Computed values

orthorhombic FeMnSe3 in Cmc21, #36 by HSE → largest spin moment on one atom 3.715 μB